Calculated properties

m-zirconium oxide, Ag-on-Zr substitution, net magnetization 1 μB (q = 0), 0 μB (q = -1) / HSE06 (remark: one charge is never the lowest (negative U); the same atoms are lower as another defect; the host also self-traps holes; from an extrapolated curve; such barriers missed their lab check, and real ones can be far lower) / classical hole trapping barrier from configuration-coordinate potential energy curves, defect charge -1 before capture: 0.01 eV / ΔE_b for h⁺ capture (Marcus), initial charge state -1: 0.02 eV
gaseous Ti(CH2Ph)Cl3⁻, doublet, anion of: (benzyl)trichlorotitanium / ωB97X-D3(BJ) / largest chlorine–titanium–chlorine bond angle: 119 degrees
dissociation of adsorbed H2O into OH* and H* on Ru(10-15) bearing 1.2 2,4-dimethylpentadienyl per nm², 1.69 nm² cell, dmpd: 2,4-dimethylpentadienyl / optB88-vdW//rev-vdW-DF2 (remark: not checked against measurements) / energy of reaction with all species adsorbed separately: -0.80 eV
amorphous HfO2 with 6.7 OH per nm², then modified (added HF: 1.7 per nm²), recoil ejection of HfF(OH) from the surface, single 10.69 eV recoil event, entire HfF(OH) fragment knocked perpendicularly away from the surface, initially held by 4 Hf–O bonds with its Hf atom 2.06 Å lower than the highest atom, lateral cell area 1.19 nm², 0 K / r²SCAN molecular dynamics (remark: may be off, as the trajectory didn't conserve energy well; a learned potential made the glass) / ΔPE at 17.8 fs: 1.64 eV / ΔPE at 37.3 fs: 4.02 eV / ΔPE at 64.3 fs: 5.79 eV / ΔPE at 106.3 fs: 7.60 eV / ΔPE at 155.8 fs: 8.18 eV / ΔPE at 210.41 fs: 6.98 eV
a-In-Ga-O (cation ratio In:Ga = 1:5), O atom (bonded to 3 Ga; 2.65 Å from the defect) at an O vacancy holding two H (charge 0; as two H on metals; the missing O was bonded to 3 Ga; nearest metals Ga at 1.9 Å, Ga at 1.9 Å, Ga at 2.1 Å, Ga at 3.1 Å and Ga at 3.6 Å) / LAK on r²SCAN geometries (remark: such values missed their lab check; a learned potential made the glass) / ¹⁷O quadrupolar coupling constant C_Q: 5.18 MHz
N diffusion away from the bulk at the Si-terminated TaSi2(10-12) surface, N_sub → N_ads between lowest-energy sites, starting depth ≤ 2.15 Å, weakest-bound of 10 adatoms per cell (9.8 nm⁻²), the rest coadsorbed / rev-vdW-DF2 (remark: not checked against measurements; the layer reconstructs the surface, and other reconstructions may be lower; metastable, as a structure with a displaced host atom lies lower; a lower minimum on the inner side makes the barrier from there higher; the saddle leads to a state with a displaced host atom) / prefactor of the rate constant at 300 °C: 9.8e+12 s⁻¹
hexagonal La2O3 in P-3m1, Sb on La's site, net spin 0 μB at charge +2 and 1 μB at charge +1, in a metastable form at charge +2 / HSE06 + one-dimensional multiphonon theory (remark: one charge is never the lowest (negative U); the host also self-traps holes; depends on where the coupling is taken; such values missed their lab check badly, and real capture can be far faster) / hole capture cross section by direct multiphonon emission at 300 K for the defect in charge state +1: 9.2e-17 cm² / hole capture cross section by direct multiphonon emission at 150 K for the defect in charge state +1: 1.5e-17 cm² / hole capture cross section by direct multiphonon emission at 450 K for the defect in charge state +1: 2.5e-16 cm² / nonradiative hole capture coefficient at 300 K, direct multiphonon emission, for a centre initially in charge state +1: 7.1e-10 cm³/s / apparent activation energy E_σ for hole capture at charge +1, from the cross-section near 300 K: 0.07 eV
reaction Co(tmeda)(C2H4)Cl* → Co(tmeda)Cl* + C2H4* on Co(0001), tmeda: tetramethylethylenediamine / r²SCAN+rVV10//rev-vdW-DF2 (remark: this method puts whole depositions too far uphill; a bond is so stretched that an adsorbate may be little more than its pieces; its magnetic state may differ from rev-vdW-DF2's; a pose with a barely broken bond is lower) / energy of reaction with all species adsorbed separately: -0.61 eV
MgCl2(10-14), ligand transfer Cl* + Zn(C2H5)2 → C2H5* + ZnCl(C2H5), which hands C2H5 to a top Mg atom (originally bonded to 5 Cl), 1.56 nm² supercell / r²SCAN+rVV10 (remark: the saddle may be that of another motion) / C-Mg separation at the saddle point (bond formed in the reaction): 2.12 angstrom / Zn-Cl separation at the saddle point (bond formed in the reaction): 2.75 angstrom / r(Zn-C) at the TS, bond broken: 3.56 angstrom / length of the shortest of 3 scissile Cl-Mg bonds in the transition-state geometry: 2.48 angstrom / length of the longest of 3 scissile Cl-Mg bonds in the transition-state geometry: 2.79 angstrom / minimum possible magnitude of the TS imaginary frequency: 25 cm^-1
amorphous multicomponent oxide with In, Ga and Zn cations in a mole ratio of 1:2:1, O atom (bonded to 1 In, 1 Ga and 1 Zn at 1.84 to 2.14 Å), undefected host, quenched structure no. 7 / r²SCAN (remark: such values missed their lab check; a learned potential made the glass) / ¹⁷O quadrupolar coupling constant C_Q: 4.63 MHz / η_Q: 0.48
gaseous SiClBr2, name: dibromochlorosilyl radical / binary-encounter-Bethe (BEB) theory on G0W0 levels//ωB97X-D3(BJ) (remark: not checked against measurements) / total ionisation cross section σ_ion for 70 eV electrons: 14.8 Å² / total ionisation cross section σ_ion for 100 eV electrons: 13.8 Å² / total ionisation cross section σ_ion for 200 eV electrons: 10.3 Å² / total ionisation cross section σ_ion for 500 eV electrons: 5.74 Å² / total ionisation cross section σ_ion for 1000 eV electrons: 3.40 Å²
Re interstitial in a-Pd80Si20, largest-void insertion with ionic relaxation, mean of the per-site values / RPBE on r²SCAN geometries (remark: the same calculation in r2SCAN missed its lab check; a learned potential made the glass; single hops understate the barrier to diffusion) / smallest single-jump activation barrier: 0.89 eV
aqueous-phase reaction of F⁻ with SiH2(SiH3)-SiH3 (Si cluster model) that breaks the Si-Si bond, without additional explicit water molecules, etchant 1 mol L⁻¹, associative route / r²SCAN-D4/SMD//B3LYP-D4 (remark: this method missed its lab check; the change with temperature is unreliable; rough, as its top isn't a saddle; with so few waters the barrier may be far off) / log10 of the Eyring rate constant per bond (s⁻¹) at 80 °C and 1 M etchant: 4.0
(101) face of alpha-cristobalite SiO2 carrying 4.9 hydroxyls per square nanometre as single silanols, C atom (in C4H10O2Sb; bonded to 3 H and C; one of 2 alike) of the adsorbed product of the step O-H* + Sb(OEt)3 → O-Sb(OEt)2* + EtOH, at a coverage of 0.61/nm² / r²SCAN+rVV10 (remark: the product may have lower forms) / C-H bond distance: 1.09 angstrom / r(C-C): 1.51 angstrom / z coordinate relative to the highest non-hydrogen atom of the slab without adsorbate: 1.9 angstrom
a-In-Zn-O (cation ratio In:Zn = 1:1), In atom (with a share of the trapped electrons; neighbours O at 2.14, 2.18, 2.25 and 2.38 Å; nearest metal In at 3.00 Å; 1.71 Å from the defect) at an O vacancy with one H 2.2 Å away (charge -1; as H on metal; the missing O was bonded to 2 In and 1 Zn; the metals nearest to the vacant site are Zn at 1.7 Å, In at 1.7 Å, In at 1.9 Å, Zn at 3.1 Å and Zn at 3.5 Å) / r²SCAN ΔSCF (remark: not checked against measurements; a learned potential made the glass; it may ionize in a larger cell; metals trap two of the electrons, and in HSE06 such forms are almost never as stable as charge +1; without the cell's charged background, about 0.2 eV higher per unit of positive charge) / In 3d XPS binding energy shift vs. the mean over In atoms in the defect-free film: -0.43 eV
clean Ir(111), ordered monolayer of the carboxylic acid C7H6O2 (R-COOH → RCOO* + ½ H2, R = phenyl), surface density 5.24 molecules per nm², 2 in each cell / rev-vdW-DF2 (remark: this kind of calculation missed its lab check; such changes were mostly too negative) / work function difference (coated minus uncoated): -2.48 eV
gas-phase ligand-exchange reaction MoOF4 + BCl3 → MoOClF3 + BCl2F / transition-state theory with Eckart tunneling on ωB97M-V//ωB97X-D3(BJ) (remark: not checked against measurements) / log10(k_∞/k_coll) at 100 °C: -6.7 / log10(k_∞/k_coll) at 200 °C: -6.4 / log10(k_∞/k_coll) at 300 °C: -6.2 / log10(k_∞/k_coll) at 400 °C: -6.0
amorphous In2O3, O atom (bonded to 4 In at 2.12 to 2.35 Å), defect-free, quenched sample 7 / r²SCAN (remark: such values missed their lab check; a learned potential made the glass) / ¹⁷O quadrupolar coupling constant C_Q: 1.09 MHz / η_Q: 0.62
OH/H-terminated Ge(100)-(2×1) (one of each per dimer, all OH on the same side of the dimer row), O atom (bonded to Mo; accepting an H bond from O; one of 2 alike) of intact adsorbed MoO2Cl2, at a coverage of 0.78/nm² / HSE06 ΔSCF on r²SCAN+rVV10 geometries (remark: its lab check passed, but had no case like this; less sure, as electrons probably drifted into a level that the hole pulls down) / O 1s BE (vs. E_vac of the adsorbate-free surface, one-point calibration to experiment): 535.88 eV
the reaction SiH2Cl2* → SiHCl2* + H* on Si-terminated MnP-type RhSi(011) (axes b < a < c) precovered with 8.8 Cl per nm², 1.58 nm² cell / harmonic transition-state theory on rev-vdW-DF2 (remark: this method missed its lab check on clean surfaces' barriers) / log10 k_fwd (s⁻¹) at 200 °C: 3.1 / log10 k_fwd (s⁻¹) at 300 °C: 4.5 / log10 k_fwd (s⁻¹) at 400 °C: 5.5 / log10(reaction probability per collision from the gas) at 300 °C, site blocking by the layer ignored: -9.1
amorphous Al2O3 capped with amorphous HfO2, O atom (bonded to 3 Hf at 2.08 to 2.27 Å; 2.4 Å from the defect's centre; 4.4 Å into the amorphous HfO2 from the interface) at an O vacancy (charge +2; 5.1 Å into the amorphous HfO2 from the interface) in a stack / r²SCAN ΔSCF on HSE06 geometries (remark: atoms' shifts narrowly missed their lab check; one small model of the interface; includes a wider rearrangement of the stack) / defect-induced shift in the O 1s binding energy of the same atom: 0.42 eV
W(CH3)6 + HBr → W(CH3)5Br + CH4 (gas-phase protonolysis) / CCSD(T)//ωB97X-D3(BJ) (remark: the same calculation in ωB97M-V missed its lab check on transition metals' reaction enthalpies) / ΔH_r(T = 298 K): -156.5 kJ mol⁻¹
beta-Ga2O3 in C2/m, Si on O's site, threefold (two tetrahedral Ga neighbors) O site, neutral, Si relaxed off the site, 1e20 defects/cm³, averaged over directions / PBEsol (partly with r²SCAN force constants) + T-matrix and Boltzmann transport (remark: the same calculation in r2SCAN missed its lab check) / lattice thermal conductivity κ_L at 300 K for a boundary mean free path of 20 nm: 4.66 W/m-K / lattice thermal conductivity κ_L at 300 K for a boundary mean free path of 100 nm: 7.12 W/m-K / lattice thermal conductivity κ_L at 300 K for a boundary mean free path of 1000 nm: 10.7 W/m-K
wurtzite gallium(III) nitride in P6_3mc, complex formed by a Si-on-Ga substitution and a Li-on-Ga substitution, charge 0, spin 1/2, about Cs symmetry, nucleus: N with 4 Ga at 1.95 Å, 3.0 Å from the atom with the most spin / HSE06 / ¹⁴N Fermi contact hyperfine constant: 3.92 MHz / ¹⁴N dipolar HFCC A_dip (A∥ = A_iso + 2A_dip): 2.51 MHz / ¹⁴N nuclear quadrupole coupling constant: 0.28 MHz / quadrupolar asymmetry parameter η_Q: 0.29 / spin density integrated over the atom's Voronoi cell: 0.044 electrons / s contribution to the site's PAW-sphere spin magnetisation: 0.002 electrons
pre-reactive complex in the gas-phase reaction of ZrCl4 with CH3CH(CH3)OH forming Zr(CH3CH(CH3)O)Cl3 and HCl, singlet state / ωB97X-D3(BJ) / entropy relative to the separated reactants at 298 K and 1 bar: -162.2 J/(mol K) / Hirshfeld charge of the first reactant fragment: -0.25 e
cubic diamond (carbon), complex formed by substitutional Be and substitutional B, charge 0, spin 1/2, about Cs symmetry, nucleus: Be with 3 C at 1.60 to 1.68 Å and 1 B at 2.03 Å, part of the defect, 1.68 Å from the atom with the most spin / HSE06 (remark: probably depends on the cell's size) / isotropic hyperfine coupling constant for ⁹Be: 3.43 MHz / dipolar hyperfine coupling constant T of ⁹Be (A∥ = a_iso + 2T): -3.58 MHz / ⁹Be nuclear quadrupolar coupling constant C_Q: 2.85 MHz / quadrupolar asymmetry parameter η_Q: 0.76 / spin density integrated over the atom's Voronoi cell: 0.089 electrons / s contribution to the site's PAW-sphere spin magnetisation: -0.001 electrons
aqueous cleavage of the Si-O bond of Si(OH)2F-OH by HF2⁻ with NH4⁺, 3 additional explicit water molecules, 1 M preassociated etchant, associative pathway / ωB97M-V/C-PCM//B3LYP-D4 (remark: this method missed its lab check) / Gibbs free energy of the reactant complex relative to the separated reactants at 25 °C: 3.6 kJ mol⁻¹ / G(TS1) − G(separated reactants) for Si–F bond formation with H transfer at 25 °C: 30.2 kJ mol⁻¹ / Gibbs energy change from the separated reactants to the first intermediate (adduct) at 25 °C: 9.0 kJ mol⁻¹ / relative free energy at 25 °C of the adduct formed as the second intermediate, with the sum of the isolated reactants set to zero: 21.1 kJ mol⁻¹ / G_rel of the 3rd TS (Si-O bond-breaking step, T = 25 °C, zero at isolated reactants): 25.5 kJ mol⁻¹ / ΔG of the product complex vs. separated reactants (25 °C): -16.1 kJ mol⁻¹
amorphous W2N with one W atom replaced by Ag, averaged over sites / RPBE on r²SCAN geometries (remark: not checked against measurements; a learned potential made the glass; only 1 site gave a value; sites were chosen for an easy hop of the host's atom) / Q − Q_self for the vacancy hop, with W as the self-diffusing atom (barrier difference less binding): -1.43 eV
tetragonal SrTiO3 in I4/mcm, Hg on Ti's site, charge -1, spin 1/2, about C1 symmetry, nucleus: Ti with 6 O at 1.86 to 2.03 Å, 3.95 Å from the atom with the most spin / r²SCAN on HSE06 geometries (remark: this charge is never the stable one; some of the distortion may be the host's own; in a test radical the isotropic part was over 25% off the all-electron value) / ⁴⁷Ti isotropic hyperfine coupling constant: -9.29 MHz / dipolar hyperfine constant T for ⁴⁷Ti (A∥ = a_iso + 2T): -1.64 MHz
reaction Hf(CH3O)(MeCp)2(NH2)* → Hf(CH3OH)(MeCp)2(NH)* on Hf/N-terminated HfN(100) / RPBE//rev-vdW-DF2 (remark: this method puts whole depositions too far uphill; a pose with a barely broken bond is lower) / energy of reaction with all species adsorbed separately: 2.16 eV
the gas-phase protolysis TiI4 + CH3C(O)OH → Ti(CH3C(O)O)I3 + HI / transition-state theory with Eckart tunneling on PBE0-D3(BJ)//ωB97X-D3(BJ) (remark: the same calculation in ωB97M-V missed its lab check on rates) / log10 of the bimolecular rate constant in cm³/(molecule·s) at 100 °C (high-pressure limit): -16.7 / log10 of the bimolecular rate constant in cm³/(molecule·s) at 200 °C (high-pressure limit): -16.1 / log10 of the bimolecular rate constant in cm³/(molecule·s) at 300 °C (high-pressure limit): -15.8 / log10 of the bimolecular rate constant in cm³/(molecule·s) at 400 °C (high-pressure limit): -15.5
bond scission in adsorbed SiF3CH3 yielding SiF2CH3* + F* on the Si/Ti-terminated (131) plane of the C54 polymorph of TiSi2 (Miller indices for a < b < c) / optB88-vdW//rev-vdW-DF2 (remark: the same calculation in rev-vdW-DF2 missed its lab check; DFT didn't follow the whole path) / energy barrier for the surface reaction from the adsorbed initial state: 0.32 eV / E_TS − E(gas-phase reactant): -0.55 eV